First-principles data

Calculations on NaAgC2 (space group P4/mmm) with DSH+SOC yield a calculated energy gap of 3.03 eV.